Calculated properties

Formula; Symmetry; Method; Result
Mo3SeBr7; P3m1; r2SCAN+U+rVV10; computed layer band gap 2.72 eV
Te2SeO7; Pmn21; HSE06; computed layer band gap 4.58 eV
MnSnCl4; Pmn21, no. 31; HSE06; computed layer band gap 4.77 eV
SrEuI4; P2/m, no. 10; HSE06; computed layer band gap 3.44 eV
SbOSe; C2, no. 5; HSE06; computed layer band gap 2.47 eV
SrMo2O5(SeO3)2; P-1, no. 2; HSE06; computed layer band gap 4.21 eV
C7H5N4Tl; C2/c, no. 15; HSE06; computed layer band gap 4.16 eV
AuAlSe2; C2, no. 5; r2SCAN+rVV10; "computed layer band gap 2.47 eV; computed layer least direct gap 2.63 eV; computed layer band gap with spin-orbit coupling 2.40 eV"